We ran transition-state theory on optB88-vdW//r2SCAN+rVV10 (no better than guessing on published processes) on the initial uptake of Si3H8 with no inhibitor on Si0.5Ge0.5(100)-(2×1), with one H on each dimer atom versus amorphous SiO2 with 4.1 OH per nm² (precursor at 10 Pa) (remark: r2SCAN+rVV10 missed its lab check on sticking probabilities; first steps on ideal surfaces, not a film's selectivity; one patch of a glass that a learned potential made; the slab has a lower form; this approach missed its lab check on selectivity) and found that its log10(rate on H-terminated SiGe / rate on SiO2) at 400 °C is -2.5, its log10(rate on H-terminated SiGe / rate on SiO2) at 500 °C is -2.0 and its log10(rate on H-terminated SiGe / rate on SiO2) at 600 °C is -1.7.